We ran DD-PBE0 on r2SCAN geometries on an extra Co atom in amorphous SiO2 of ordinary density, built by bond switching (charge 0, mean over cells' lowest sites) (remark: not checked against measurements; the glass is a bond-switching model; an electronic state is unsure) and found that its solution energy relative to an isolated Co atom is 0.48 eV.